Simulation summary

formula	space group	system	method	remark	result
InNiSb	F-43m, no. 216	-	LDA (VWN)	-	electronic density of states near the Fermi level (within about 0.2 eV) 0.380 states/eV per atom; ⟨v_F⟩ 7.508 10⁵ m/s
CuAl5	Pmmm, no. 47	-	optPBE-vdW	-	electronic density of states near the Fermi level (within about 0.2 eV) 0.364 states/eV per atom
NbWMo2	P4/mmm, no. 123	-	r²SCAN	-	electronic density of states near the Fermi level (within about 0.2 eV) 0.453 states/eV per atom; ⟨v_F⟩ 7.533 10⁵ m/s; directionally averaged bare plasma frequency 7.563 eV; free-carrier plasma energy in the ab plane 7.573 eV; intraband plasma energy for polarisation parallel to the c axis 7.544 eV; orientation-averaged ρλ product 8.164 10⁻¹⁶ Ω m²
Mo3Cr5	P4/mmm, no. 123	-	HISS+SOC	doubtful	electronic density of states near the Fermi level (within about 0.2 eV) 0.364 states/eV per atom
CoB (cobalt monoboride)	Pnma, no. 62	(001) plane strained biaxially by +0.8%	WC	-	electronic density of states near the Fermi level (within about 0.2 eV) 0.227 states/eV per atom
MgHfPtZn	F-43m, no. 216	at 15 gigapascals	PBEsol+SOC	-	electronic density of states near the Fermi level (within about 0.2 eV) 0.391 states/eV per atom; ⟨v_F⟩ 3.769 10⁵ m/s
hcp gold	-	+0.5% axial strain in the [11-20] direction	OFR2	-	electronic density of states near the Fermi level (within about 0.2 eV) 0.293 states/eV per atom; ⟨v_F⟩ 13.21 10⁵ m/s
Ge6SiC	R3m, no. 160	uniaxially strained by +1% along [0001], zero transverse strain	optB86b-vdW	-	electronic density of states near the Fermi level (within about 0.2 eV) 0.075 states/eV per atom
Ti2Se3	R-3c, no. 167	-	DFT-LDA	-	electronic density of states near the Fermi level (within about 0.2 eV) 0.810 states/eV per atom
ordered W0.75Mo0.25	Cmcm, no. 63	-	r²SCAN	-	electronic density of states near the Fermi level (within about 0.2 eV) 0.418 states/eV per atom
CuSnBi	P63mc	-	r²SCAN-L	-	electronic density of states near the Fermi level (within about 0.2 eV) 0.416 states/eV per atom
AgAl3	P2_1/m, no. 11	-	HSE	doubtful: the k-mesh, or the interpolation on it, may be too coarse	electronic density of states near the Fermi level (within about 0.2 eV) 0.372 states/eV per atom
MgAu3B	Amm2, no. 38	using the MgRh3B cell parameters	HISS	-	electronic density of states near the Fermi level (within about 0.2 eV) 0.359 states/eV per atom
AgAu	Pmma, no. 51	-	DFT-LDA	-	electronic density of states near the Fermi level (within about 0.2 eV) 0.249 states/eV per atom; ⟨v_F⟩ 12.05 10⁵ m/s
LuZnGa5	P4/mmm, no. 123	-	HISS	-	electronic density of states near the Fermi level (within about 0.2 eV) 0.254 states/eV per atom
Ir4Tl4AlB	C2/m	-	vdW-DF-cx	-	electronic density of states near the Fermi level (within about 0.2 eV) 0.377 states/eV per atom
ZrPd	P4/nmm, no. 129	-	r²SCAN	-	electronic density of states near the Fermi level (within about 0.2 eV) 0.767 states/eV per atom
HfW3	P4/mmm, no. 123	using the HfNb3 cell parameters	r²SCAN	-	electronic density of states near the Fermi level (within about 0.2 eV) 0.967 states/eV per atom; ⟨v_F⟩ 4.929 10⁵ m/s; directionally averaged bare plasma frequency 6.448 eV; free-carrier plasma energy in the ab plane 6.468 eV; intraband plasma energy for polarisation parallel to the c axis 6.409 eV; orientation-averaged ρλ product 7.122 10⁻¹⁶ Ω m²
Na2Rh	Fm-3m	at 2 GPa	GGA-PBEsol	-	electronic density of states near the Fermi level (within about 0.2 eV) 1.817 states/eV per atom; ⟨v_F⟩ 1.380 10⁵ m/s; max. atomic spin moment m_s 0.000 μB; spin polarization around the Fermi energy -50.86 %
MoB3 (molybdenum triboride)	C2/m, no. 12	-	r²SCAN	-	electronic density of states near the Fermi level (within about 0.2 eV) 0.294 states/eV per atom
TiMnNiAl	F-43m, no. 216	-	OFR2	-	electronic density of states near the Fermi level (within about 0.2 eV) 0.191 states/eV per atom; ⟨v_F⟩ 1.633 10⁵ m/s
Ba2Li3Al	Cm, no. 8	using the Ba2Zn3Al cell parameters	GGA-PBEsol	doubtful: the average over energy may be far from the value at the Fermi level itself, and can even change the other way	electronic density of states near the Fermi level (within about 0.2 eV) 0.669 states/eV per atom
V2SiMoC4	P3m1	-1.5% biaxial strain in the (0001) plane	GGA-PBEsol	-	electronic density of states near the Fermi level (within about 0.2 eV) 0.507 states/eV per atom; energy relative to the unstrained structure 4.308 meV per atom; average of the two in-plane principal stresses (tension taken as positive) -4.152 GPa
ordered AgInSe1.5S0.5	Pm, no. 6	uniaxially strained by +2% along [010], zero transverse strain	GGA-PBEsol	-	electronic density of states near the Fermi level (within about 0.2 eV) 0.056 states/eV per atom; energy relative to the unstrained structure 2.610 meV per atom; stress along the uniaxial loading direction (positive for tension) 1.571 GPa